Computed values

[r2SCAN+rVV10] monoclinic HfO2(-111) hydroxylated to 2.3 bridged and 2.3 terminal OH groups/nm², surface O atom (bonded to 2 H and Hf; donating 2 H bonds to I; 0.1 Å above the adsorbate-free surface's top heavy atom) beside reacted SiI4 (split into I3Si (on Hf and O) and I (on Hf)), coverage 0.76 per nm² (remark: other products may be lower): distance from O to its nearest bonded H neighbour = 0.97 Å, longest O-H bond distance = 1.00 Å, d(O–Hf) = 2.24 Å, H-to-acceptor separation in the shortest hydrogen bond donated to iodine = 2.32 Å